1. NiSe (nickel selenide) (R-3m), freestanding sheet, 1 ML: LDA formation enthalpy -0.16 eV per atom